reaction Ru(EtCp)2* → Ru(cyclo[C(CHCH3)CHCHCHCH])(EtCp)* + H* on Ru(0001) precovered with 7.5 NH per nm², 1.59 nm² cell by harmonic transition-state theory on rev-vdW-DF2 (remark: this method missed its lab check on clean surfaces' barriers; may be too fast, as any rise to the separated fragments isn't counted) => log₁₀ of the forward rate constant kf (s⁻¹) at 200 °C 1.9, log₁₀ of the forward rate constant kf (s⁻¹) at 300 °C 3.8, log₁₀ of the forward rate constant kf (s⁻¹) at 400 °C 5.1
surface reaction NH3_ads → NH2_ads + H_ads on Rh(111) with 2.0 × 10¹⁴ cm⁻² of preadsorbed CH2CHCH2, 1.01 nm² cell by harmonic transition-state theory on RPBE//rev-vdW-DF2 => log₁₀ of the forward rate constant kf (s⁻¹) at 200 °C 0.6, log₁₀ of the forward rate constant kf (s⁻¹) at 300 °C 2.7, log₁₀ of the forward rate constant kf (s⁻¹) at 400 °C 4.3, log10 kb (s⁻¹ per site, unit coverages) at 300 °C 4.3, log10(sr) at 300 °C, with sr the reactive sticking coefficient without blocking by the layer -10.4
the reaction CH2CCH* + O* → CH2CC* + OH* on Mo(111) by harmonic transition-state theory on r²SCAN+rVV10//rev-vdW-DF2 (remark: the same calculation in rev-vdW-DF2 missed its lab check on barriers) => log10 of the site-normalized forward rate constant in s⁻¹ at unit coverages, 200 °C -0.7, log10 of the site-normalized forward rate constant in s⁻¹ at unit coverages, 300 °C 1.7, log10 of the site-normalized forward rate constant in s⁻¹ at unit coverages, 400 °C 3.4, log10 kb (s⁻¹ per site, unit coverages) at 300 °C 3.5
reaction Al(N(CH3)2)(Cp)* → Al(N(CH3)2)* + (Cp)* on Al-terminated Al3Ti(110) by harmonic transition-state theory on rev-vdW-DF2 (remark: this method missed its lab check on barriers; the saddle has no imaginary mode on a rigid slab) => log₁₀ of the forward rate constant kf (s⁻¹) at 200 °C 3.5, log₁₀ of the forward rate constant kf (s⁻¹) at 300 °C 5.3, log₁₀ of the forward rate constant kf (s⁻¹) at 400 °C 6.5, log10 kb (s⁻¹ per site, unit coverages) at 300 °C 11.6
the reaction Mo(NH2)Cl4* → Mo(HCl)(NH)Cl3* on Mo/N-terminated β-Mo2N(001) by harmonic transition-state theory on RPBE//rev-vdW-DF2 => log₁₀ of the forward rate constant kf (s⁻¹) at 200 °C -2.4, log₁₀ of the forward rate constant kf (s⁻¹) at 300 °C 0.4, log₁₀ of the forward rate constant kf (s⁻¹) at 400 °C 2.4, log10 of the reverse rate constant in s⁻¹ at 300 °C 9.6
the reaction cyclo[CH(CH2CH3)CH2CH2CH2CH2]* → cyclo[C(CH2CH3)CH2CH2CH2CH2]* + H* on Si-terminated CoSi2(111) by harmonic transition-state theory on rev-vdW-DF2 (remark: this method missed its lab check on barriers) => log₁₀ of the forward rate constant kf (s⁻¹) at 200 °C 0.8, log₁₀ of the forward rate constant kf (s⁻¹) at 300 °C 2.8, log₁₀ of the forward rate constant kf (s⁻¹) at 400 °C 4.3, log10 kb (s⁻¹ per site, unit coverages) at 300 °C 3.8, log10 of the reactive sticking coefficient at 300 °C -9.5
reaction Ni(EtCp)2* + H* → Ni(EtCp)* + EtCpH* on Al/Ni-terminated NiAl(110), EtCpH: 1-ethylcyclopentadiene by harmonic transition-state theory on optB88-vdW//rev-vdW-DF2 (remark: the same calculation in rev-vdW-DF2 missed its lab check on barriers; the path may rise further; only an estimate, as no saddle converged) => log10 of the site-normalized forward rate constant in s⁻¹ at unit coverages, 200 °C 2.6, log10 of the site-normalized forward rate constant in s⁻¹ at unit coverages, 300 °C 4.5, log10 of the site-normalized forward rate constant in s⁻¹ at unit coverages, 400 °C 5.9, log10 kb (s⁻¹ per site, unit coverages) at 300 °C -7.0
reaction Ti(N(CH3)2)(Cp)* → Ti(Cp)* + N(CH3)2* on Si-terminated TiSi(210) (axes b < c < a) by harmonic transition-state theory on rev-vdW-DF2 (remark: this method missed its lab check on barriers) => log₁₀ of the forward rate constant kf (s⁻¹) at 200 °C 2.2, log₁₀ of the forward rate constant kf (s⁻¹) at 300 °C 4.3, log₁₀ of the forward rate constant kf (s⁻¹) at 400 °C 5.8, log10 kb (s⁻¹ per site, unit coverages) at 300 °C 10.6
reaction Ta(C2H5)Cl4* + H* → TaCl4* + C2H6* on Al-terminated Al3Ta(110) by harmonic transition-state theory on r²SCAN+rVV10//rev-vdW-DF2 (remark: the same calculation in rev-vdW-DF2 missed its lab check on barriers; a lower minimum lies just before the saddle) => log10 of the site-normalized forward rate constant in s⁻¹ at unit coverages, 200 °C 8.5, log10 of the site-normalized forward rate constant in s⁻¹ at unit coverages, 300 °C 9.3, log10 of the site-normalized forward rate constant in s⁻¹ at unit coverages, 400 °C 9.8
CH3NCH2* dissociation to CH3NCH* + H* over the hexagonal MoSi2(10-11) surface with Si termination by harmonic transition-state theory on RPBE//rev-vdW-DF2 => log₁₀ of the forward rate constant kf (s⁻¹) at 200 °C 3.6, log₁₀ of the forward rate constant kf (s⁻¹) at 300 °C 5.3, log₁₀ of the forward rate constant kf (s⁻¹) at 400 °C 6.5, log10 kb (s⁻¹ per site, unit coverages) at 300 °C 4.5, log10 of the reactive sticking coefficient at 300 °C -5.6
CH3C(C)OH* → CH2C(C)OH* + H* on Ir(211) by harmonic transition-state theory on optB88-vdW//rev-vdW-DF2 (remark: the same calculation in rev-vdW-DF2 missed its lab check on barriers) => log₁₀ of the forward rate constant kf (s⁻¹) at 200 °C 4.9, log₁₀ of the forward rate constant kf (s⁻¹) at 300 °C 6.2, log₁₀ of the forward rate constant kf (s⁻¹) at 400 °C 7.1, log10 kb (s⁻¹ per site, unit coverages) at 300 °C 3.9
*RuCl(CO) → *Ru(CO) + *Cl on RuAl(100) (Al-terminated) by harmonic transition-state theory on r²SCAN+rVV10//rev-vdW-DF2 (remark: the same calculation in rev-vdW-DF2 missed its lab check on barriers) => log₁₀ of the forward rate constant kf (s⁻¹) at 200 °C 7.5, log₁₀ of the forward rate constant kf (s⁻¹) at 300 °C 8.4, log₁₀ of the forward rate constant kf (s⁻¹) at 400 °C 9.1, log10 kb (s⁻¹ per site, unit coverages) at 300 °C 8.7